α-cristobalite SiO2(101) surface with 4.9 single silanol groups per nm², N atom (in C12H34HfN4; bonded to H, 2 C and Hf; donating an H bond to O; N-C 1.48 to 1.49 Å, N-Hf 2.41 Å) of reacted Hf(NEtMe)4 (turned into C12H34HfN4 (with H2 from the slab, on O)), 0.61 nm⁻² coverage; r2SCAN ΔSCF on r2SCAN+rVV10 geometries (remark: not checked against measurements; other products may be lower); N 1s BE shift with respect to N attached to 2 C and one Hf in gas-phase tetrakis(ethylmethylamino)hafnium 2.94 eV; initial-state N 1s binding energy shift with respect to N bound to 2 C and Hf in gaseous TEMAH 2.96 eV; final-state contribution to the N 1s core-level shift relative to N bonded to 2 C and Hf in gas-phase Hf(NEtMe)4 -0.02 eV